First-principles data

| Compound | Case | Theory | Remark | ⁶⁷Zn C_Q [MHz] |
|---|---|---|---|---|
| amorphous InGaZnO4 (cooled at 270 K/ps) | Zn atom (bonded to 4 O; to 5 O without the defect; 3.14 Å from the defect) at interstitial H (charge -1; as H on metal; nearest metals Zn at 1.6 Å, Zn at 2.0 Å, In at 2.7 Å, Ga at 2.8 Å and Zn at 3.1 Å) | HSE06 on r2SCAN geometries | such values missed their lab check; a learned potential made the glass; usually not the lowest form at this charge; includes a lasting rearrangement of the glass | -27.2 |